Calculated properties

Compound & System & Functional & Internuclear distance of the scissile Si–N bond to the leaving group [Å] & Absolute value of the imaginary frequency [1/cm] \\
\hline
fourth transition state in the aqueous cleavage of the Si-N bond of Si(NH2)2F-NHSiH3 (a cluster model of silicon nitride) by HF with HCl & 3 further explicit waters, etchant at 1 mol/L, its parts already together, associative path; at this point: 2 H transfers & B3LYP-D4/C-PCM & 1.952 & 1131 \\